## GaInS2Te (Imm2), (010) surface, 11.2 Å film
hybrid DFT (HSE06) results
remark: doubtful: the cell's symmetry or starting geometry may have kept it from a lower structure
E_vac − E_F: 5.61 eV

## Sb2SeTe2, neutral Sb vacancy (next to 3 Se and 3 Te) in a sheet, 35-atom cell
WC results
remark: doubtful
E_vac − E_F: 5.59 eV